First-principles data

Compound & Case & Method & Remark & Result \\
\hline
native oxide of molybdenum, modeled as amorphous MoO3 with 4.1 OH per nm² & reaction butanal → C4H7O* + H* (as an enolate), in-plane cell area 1.46 nm², pressure of the gas 10 Pa & transition-state theory on optB88-vdW//r2SCAN+rVV10 & r2SCAN+rVV10 missed its lab check on sticking probabilities; one patch of a glass that a learned potential made; with estimated vibrations & log10(k/s⁻¹) from the adsorbed state at 250 °C -1.5 \\
OH-terminated amorphous Al2O3 (7.2 OH nm⁻²) & reaction [C5H7O2]* + MoOF4 → F* + [C5H7O2]MoOF3* at a full inhibitor layer of acetylacetone (enol) (bound by Hacac + OH* → C5H7O2* + H2O; 3.6 per nm²), less one molecule per cell,, in-plane cell area 1.11 nm², pressure of the gas 10 Pa & transition-state theory on HSE06-D3(BJ)//r2SCAN+rVV10 & not checked against measurements; one patch of a glass that a learned potential made; the slab has a lower form; with estimated vibrations & log10(k/s⁻¹) from the adsorbed state at 400 °C -1.9 \\
OH-terminated amorphous HfO2 (6.7 OH nm⁻²) & reaction [C11H19O2]* + Hf(NMe2)4 → NMe2* + [C11H19O2]Hf(NMe2)3* (Hf(NMe2)4 = tetrakis(dimethylamido)hafnium) at a full inhibitor layer of 2,2,6,6-tetramethyl-3,5-heptanedione (enol) (bound by Hthd + OH* → C11H19O2* + H2O; 1.7 per nm²), less one molecule per cell,, in-plane cell area 1.19 nm², pressure of the gas 10 Pa & transition-state theory on ωB97M-V//r2SCAN+rVV10 & not checked against measurements; from a constrained structure, not a true saddle; one patch of a glass that a learned potential made; the constraint may raise the top; the top lies beyond the product, and no barrier on the way was located; with estimated vibrations & log10(k/s⁻¹) from the adsorbed state at 250 °C -7.2 \\
clean (110) surface of tungsten & reaction Mo(cht)(CO)3 → C10H7MoO3* + H* (by C-H scission; Mo(cht)(CO)3 = tricarbonyl(cycloheptatriene)molybdenum) at a full inhibitor layer of acetylacetone (enol) (bound by Hacac → C5H7O2* + ½ H2; 2.7 per nm²), in-plane cell area 1.48 nm², pressure of the gas 10 Pa & transition-state theory on rev-vdW-DF2//r2SCAN+rVV10 & not checked against measurements; with estimated vibrations & log10(k/s⁻¹) from the adsorbed state at 250 °C -16.2 \\
Si0.5Ge0.5(100)-(2×1), with one H on each dimer atom & reaction SiH4 → SiH3* + H* (opening one of the surface's Si-Ge bonds), 1.22 nm² cell, gas at 10 Pa & transition-state theory on rev-vdW-DF2//r2SCAN+rVV10 & this method missed its lab check on sticking probabilities; one random arrangement of the alloy; with estimated vibrations & log10(k/s⁻¹) from the adsorbed state at 250 °C -6.1 \\
clean (0001) surface of ruthenium & reaction RuO4 → RuO4* (between the inhibitors) at a full inhibitor layer of butanethiol (bound by BuSH → C4H9S* + ½ H2; 5.7 per nm²), in-plane cell area 1.57 nm², pressure of the gas 10 Pa & transition-state theory on rev-vdW-DF2//r2SCAN+rVV10 & not checked against measurements; each molecule is taken to wait as the bound ion; from a constrained structure, not a true saddle; the adsorbed precursor is ionized, so this holds only at about one per cell; the inhibitors move aside, over an unknown barrier; the top may be a constrained point on the way into the layer; with estimated vibrations & log10(k/s⁻¹) from the adsorbed state at 250 °C -2.9 \\
OH-terminated amorphous Ta2O5 (4.7 OH nm⁻²) & reaction O-H* + Hf(MeCp)2Me2 → O-Hf(MeCp)Me2* + MeCpH (Hf(MeCp)2Me2 = dimethylbis(methylcyclopentadienyl)hafnium), in-plane cell area 1.27 nm², pressure of the gas 10 Pa & transition-state theory on HSE06-D3(BJ)//r2SCAN+rVV10 & r2SCAN+rVV10 missed its lab check on sticking probabilities; one patch of a glass that a learned potential made; the slab has a lower form; with estimated vibrations & log10(k/s⁻¹) from the adsorbed state at 250 °C -1.2 \\
Cu2O(100) with 5.6 bridging OH per nm² (a model of copper's native oxide), carrying the product of O-H* + Ru(PhEt)(Et-chd) → O-Ru(PhEt)(Et-chd·H)* & reaction Ru(PhEt)(Et-chd·H)* + H2 → RuH(PhEt)* + Et-chd·H2, in-plane cell area 1.43 nm², pressure of the gas 10 Pa & transition-state theory on optB88-vdW//r2SCAN+rVV10 & not checked against measurements; a lower path may exist; a spin crossing wasn't calculated; an unconfirmed saddle; its electronic state is in doubt; the path was followed in a higher electronic state; the saddle may be that of another motion; with estimated vibrations & log10(k/s⁻¹) from the adsorbed state at 250 °C 2.3 \\
non-crystalline Si3N4 with 4.3 surface NH2 and 4.3 surface NH per square nanometer & reaction [C2F3O2]* + Ru(EtCp)2 → EtCp* + [C2F3O2]Ru(EtCp) (Ru(EtCp)2 = bis(ethylcyclopentadienyl)ruthenium) at a full inhibitor layer of CF3COOH (bound by CF3COOH + NH2* → C2O2F3* + NH3; 3.4 per nm²), in-plane cell area 1.16 nm², pressure of the gas 10 Pa & transition-state theory on HSE06-D3(BJ)//r2SCAN+rVV10 & not checked against measurements; a structure isn't fully relaxed; from a constrained structure, not a true saddle; its edge-sharing tetrahedra may be unusually reactive; one patch of a glass that a learned potential made; other bonds change too; the slab has a lower form; with estimated vibrations & log10(k/s⁻¹) from the adsorbed state at 250 °C -48.5 \\
Mo(110), with half a layer of O in threefold hollows (2×1) & reaction H2 → H* + H* (on the surface's metal atoms), 1.12 nm² cell, gas at 10 Pa & transition-state theory on rev-vdW-DF2//r2SCAN+rVV10 & r2SCAN+rVV10 missed its lab check on barriers & log10(k/s⁻¹) from the adsorbed state at 250 °C 13.0; decadic logarithm of the reverse reaction rate constant, k in s⁻¹, at 250 °C 5.9; log10 of the reactive sticking coefficient at 250 °C -2.5 \\
clean (111) surface of copper & reaction Hf(NMe2)4 → Hf(NMe2)3* + NMe2* (Hf(NMe2)4 = tetrakis(dimethylamido)hafnium) at a full inhibitor layer of hexanethiol (bound by HexSH → C6H13S* + ½ H2; 6.1 per nm²), in-plane cell area 1.48 nm², pressure of the gas 10 Pa & transition-state theory on optB88-vdW//r2SCAN+rVV10 & not checked against measurements; a surface atom is drawn up, over an unknown barrier; from a constrained structure, not a true saddle; its electronic state is in doubt; with estimated vibrations & log10(k/s⁻¹) from the adsorbed state at 250 °C -24.3 \\
disordered RuO2 layer on Ru(0001), with 3.8 OH per nm² (a model of ruthenium's native oxide) & reaction O-[C3H9Si]* + Hf(NMe2)4 → O-Hf(NMe2)3* + [C3H9Si]NMe2 (Hf(NMe2)4 = tetrakis(dimethylamido)hafnium) at a full inhibitor layer of (dimethylamino)trimethylsilane (bound by SiMe3(NMe2) + H* → SiC3H9* + C2H7N; 2.5 per nm²), less one molecule per cell,, 1.57 nm² cell, gas at 10 Pa & transition-state theory on optB88-vdW//r2SCAN+rVV10 & not checked against measurements; from a constrained structure, not a true saddle; its electronic state is in doubt; one patch of a glass that a learned potential made; other bonds change too; the top may be a constrained point on the way into the layer; with estimated vibrations & log10(k/s⁻¹) from the adsorbed state at 250 °C -15.2 \\
Si(100)-(2×1) with two H per dimer, one on each dimer atom & reaction Si-H* + SiH4 → Si-SiH3* + H2, in-plane cell area 1.18 nm², pressure of the gas 10 Pa & transition-state theory on optB88-vdW//r2SCAN+rVV10 & r2SCAN+rVV10 missed its lab check on sticking probabilities; with estimated vibrations & log10(k/s⁻¹) from the adsorbed state at 250 °C -12.4 \\
OH-terminated amorphous SiO2 (4.1 OH nm⁻²) & reaction O-H* + Hf(MeCp)2Me(OMe) → O-Hf(MeCp)2Me* + MeOH (Hf(MeCp)2Me(OMe) = methoxo(methyl)bis(methylcyclopentadienyl)hafnium) at a full inhibitor layer of trimethoxy(propyl)silane (bound by Si(nPr)(OMe)3 + H* → SiC5H13O2* + CH4O; 2.8 per nm²), in-plane cell area 1.45 nm², pressure of the gas 10 Pa & transition-state theory on HSE06-D3(BJ)//r2SCAN+rVV10 & not checked against measurements; from a constrained structure, not a true saddle; one patch of a glass that a learned potential made; the slab has a lower form; with estimated vibrations & log10(k/s⁻¹) from the adsorbed state at 250 °C -33.3 \\
clean TiN(100) surface & reaction SiH3(nBu) → C4H11Si* + H* (by C-H scission, with the H going to the surface's N; SiH3(nBu) = butylsilane), in-plane cell area 1.16 nm², pressure of the gas 10 Pa & transition-state theory on optB88-vdW//r2SCAN+rVV10 & r2SCAN+rVV10 missed its lab check on sticking probabilities; with estimated vibrations & log10(k/s⁻¹) from the adsorbed state at 250 °C 1.1 \\
OH-terminated amorphous TiO2 (4.1 OH nm⁻²) & reaction O-[C5H13O2Si]* + Hf(NMe2)4 → O-Hf(NMe2)3* + [C5H13O2Si]NMe2* (Hf(NMe2)4 = tetrakis(dimethylamido)hafnium) at a full inhibitor layer of trimethoxy(propyl)silane (bound by Si(nPr)(OMe)3 + H* → SiC5H13O2* + CH4O; 2.0 per nm²), less one molecule per cell,, in-plane cell area 1.46 nm², pressure of the gas 10 Pa & transition-state theory on optB88-vdW//r2SCAN+rVV10 & not checked against measurements; an unconfirmed saddle; one patch of a glass that a learned potential made; with estimated vibrations & log10(k/s⁻¹) from the adsorbed state at 250 °C -4.8 \\